{"formula": "a-InGaZnO4 obtained at a quenching rate of 270 K ps⁻¹", "case": "O atom (of a hydroxyl; neighbours In at 2.16 Å (which has 6 O), In at 2.25 Å (6 O), Zn at 2.26 Å (5 O), Zn at 2.45 Å (5 O); H at 0.969 Å; 0.97 Å from the defect) at interstitial H (charge +1; as a hydroxyl; nearest metals In at 2.5 Å, Zn at 2.5 Å, Zn at 2.7 Å, Zn at 2.7 Å and In at 2.7 Å)", "xc": "LAK ΔSCF on r2SCAN geometries", "remark": "a learned potential made the glass; without the cell's charged background, about 0.2 eV higher per unit of positive charge", "O 1s binding energy relative to the average for oxygen in the defect-free film [eV]": 1.57}
{"formula": "non-crystalline In–Ga–Zn oxide with [In]:[Ga]:[Zn] = 2:1:2", "case": "O atom (bonded to 2 In and 2 Zn at 1.98 to 2.63 Å), melt-quench model no. 2, without defects", "xc": "LAK on r2SCAN geometries", "remark": "such values missed their lab check; a learned potential made the glass", "C_Q(¹⁷O) [MHz]": 3.16}
{"formula": "a-InGaZnO (In:Ga:Zn = 1:1:4) with one O atom replaced by N", "case": "O site originally coordinated by three Zn at 1.87, 1.92 and 1.93 Å and one In at 2.24 Å", "xc": "HSE", "remark": "a learned potential made the glass; not checked against measurements, and a related check on crystals missed; the RPA puts such levels lower in energy; one site in one model", "charge-state transition level (+/-) under the CBM [eV]": 0.62}
{"formula": "TaHBr4/Al3Ta(110) (Al-terminated)", "xc": "optB88-vdW//rev-vdW-DF2", "remark": "the same calculation in rev-vdW-DF2 missed its lab check", "ΔE_f (vs. Ta(s), HBr(g), H2(g)) [eV]": -5.99}
{"formula": "cubic diindium trioxide", "case": "In monovacancy (V_In), charge 0, spin 1/2, on the In site with 6 O at a mean 2.19 Å, about C2 symmetry, nucleus: In with 6 O at 2.11 to 2.22 Å, 4.83 Å from the atom with the most spin, mean of 2 alike", "xc": "DD-PBE0 on HSE06 geometries", "e²Qq/h of ¹¹⁵In [MHz]": -116, "atomic spin population (Voronoi partitioning) [electrons]": 0.001}
{"formula": "an O vacancy with added S near the interface of amorphous Al2O3 on amorphous InGaZnO4", "case": "5.1 Å into the amorphous Al2O3 from interface 1", "xc": "r²SCAN", "remark": "one site in one model; the same calculation in HSE06 missed its lab check", "(+2/0) charge transition level above the a-InGaZnO4 VBM [eV]": 0.96}
{"formula": "gas-phase electron-impact dissociative ionization e + PbOF2 → PbOF⁺ + F + 2e", "xc": "ωB97M-V//ωB97X-D3(BJ)", "remark": "not checked against measurements; a ground state's spin is unsure", "thermochemical threshold at 0 K [eV]": 11.95}
{"formula": "reactant complex of the gas-phase abstraction Ru(cymene)(tmm) + OH → Ru(cyclo[C(CH(CH2)(CH3))CHCHC(CH3)CHCH])(tmm) + H2O", "case": "doublet; cymene: p-cymene, tmm: trimethylenemethane", "xc": "PBE0-D3(BJ)//ωB97X-D3(BJ)", "remark": "not checked against measurements", "H − H(separated reactants) at 298 K [kJ mol⁻¹]": -122.2}
{"formula": "SiO2 (amorphous, dried, strained and exposed Si, free OH: 1.4/nm²)", "case": "F atom (in FXe; bonded to Xe; accepting an H bond from O) of reacted XeF2 (split into FXe (on O) and F (on Si)), adsorption density 0.69 nm⁻²", "xc": "r2SCAN ΔSCF on r2SCAN+rVV10 geometries", "remark": "its lab check passed, but had no case like this; one small patch, and a learned potential made the glass; the surface is metastable, as it has a lower form; other products may be lower", "F 1s XPS peak position on a binding-energy scale zeroed at the adsorbate-free surface's vacuum level and calibrated with one measured line [eV]": 690.22}
{"formula": "amorphous In-Ga-Zn oxide (In:Ga:Zn = 2:2:1)", "case": "O atom (bonded to 2 In, 1 Ga and 1 Zn at 1.84 to 2.60 Å), defect-free, quenched sample 3", "xc": "HSE06 on r2SCAN geometries", "remark": "such values missed their lab check; a learned potential made the glass", "C_Q(¹⁷O) [MHz]": -4.16}
{"formula": "Hf0.5Zr0.5O2, tetragonal, S.G. P42/nmc, 6.25% of cation sites occupied by Sn", "case": "zero pressure, one Hf15Zr15Sn2O64 SQS", "xc": "GGA-PBEsol", "remark": "the same calculation in r2SCAN+rVV10 missed its lab check", "energy above the polar orthorhombic phase (Pca2_1) [meV per formula unit]": 46.5}
{"formula": "reaction Ti(CH3CH(CH3)OH)N* → TiN* + CH3CH(CH3)OH* on N/Ti-terminated TiN(100)", "xc": "harmonic transition-state theory on r2SCAN+rVV10//rev-vdW-DF2", "remark": "the same calculation in rev-vdW-DF2 missed its lab check on barriers", "log10 of the forward rate constant in s⁻¹ at 200 °C": 7.2, "log10 of the forward rate constant in s⁻¹ at 300 °C": 8.1, "log10 of the forward rate constant in s⁻¹ at 400 °C": 8.7, "log10 of the reverse rate constant in s⁻¹ at 300 °C, per site at unit coverages": 12.1}
{"formula": "formation of the MoHF⁺/F⁻ ion pair in electron collisions with free MoHF2 molecules", "xc": "CCSD(T)//ωB97X-D3(BJ)", "remark": "not checked against measurements", "thermochemical threshold at 0 K [eV]": 10.61}
{"formula": "vacant O site near the boundary between non-crystalline HfO2 and non-crystalline Al2O3", "case": "3-coordinated site (all Al) in a-Al2O3, 5.1 Å away from interface 2, E_F at the top of the a-HfO2 valence band, μ set by molecular O2", "xc": "HISS", "remark": "one site in one model; not converged with the cell's size; a lower structure may be missing; not checked against measurements", "defect formation energy in charge state +2 [eV]": -1.58}
{"formula": "gaseous GeH3F", "case": "name: fluorogermane", "xc": "B2GP-PLYP-D3(BJ)//ωB97X-D3(BJ)", "remark": "not checked against measurements; the ion is at best metastable", "adiabatic electron affinity [eV]": -0.51, "E(neutral) − E(anion) at the anion's equilibrium geometry [eV]": 1.40}
{"formula": "gas-phase dissociation BMe(NH3) → B(NH3) + CH3", "xc": "ωB97M-V//ωB97X-D3(BJ)", "remark": "not checked against measurements", "energy required to break the bond at T = 0 K [eV]": 3.82}